C11H10O2 in P2_1, no. 4
functional: r²SCAN+rVV10 shifted to the HSE06 gap
direct optical absorption onset E_onset at 1 μm⁻¹: 3.57 eV
calculated optical absorption onset relative to Eg: 0.22 eV
direct optical absorption onset E_onset at 10 μm⁻¹: 3.61 eV
absorption coefficient at 589 nm from direct transitions: 0.00 per μm
ideal PCE at 0.5 μm absorber thickness (direct transitions only): 0.9 %

NaCsB2Br8 in P-3, no. 147
functional: r²SCAN+rVV10 shifted to the HSE06 gap
direct optical absorption onset E_onset at 1 μm⁻¹: 6.06 eV
calculated optical absorption onset relative to Eg: 0.11 eV
direct optical absorption onset E_onset at 10 μm⁻¹: 6.30 eV
absorption coefficient at 589 nm from direct transitions: 0.00 per μm
ideal PCE at 0.5 μm absorber thickness (direct transitions only): 0.0 %

Na2PuBr5 in Cmcm
functional: r²SCAN+rVV10 shifted to the HSE06 gap
direct optical absorption onset E_onset at 1 μm⁻¹: 3.66 eV
calculated optical absorption onset relative to Eg: 0.16 eV
direct optical absorption onset E_onset at 10 μm⁻¹: 6.13 eV
absorption coefficient at 589 nm from direct transitions: 0.00 per μm
ideal PCE at 0.5 μm absorber thickness (direct transitions only): 0.3 %

C4H8F4O2Te in C2/c, no. 15
functional: r²SCAN+rVV10 shifted to the HSE06 gap
direct optical absorption onset E_onset at 1 μm⁻¹: 5.31 eV
calculated optical absorption onset relative to Eg: 0.02 eV
direct optical absorption onset E_onset at 10 μm⁻¹: 5.52 eV
absorption coefficient at 589 nm from direct transitions: 0.00 per μm
ideal PCE at 0.5 μm absorber thickness (direct transitions only): 0.0 %